## monoclinic SrLaMgRuO6 (Pc, No. 7)
r²SCAN results
formation energy from the elements: -2.69 eV/atom